formula & symmetry & case & functional & mean radial displacement of the defect's first coordination shell (positive outward) [angstrom] & max. displacement of host atoms [angstrom] \\
\hline
WMo3Te8 & Imm2, no. 44 & neutral vacant Te site (VTe) (site 3 of 4), 24-atom host supercell & r²SCAN+rVV10 & -0.074 & 0.089 \\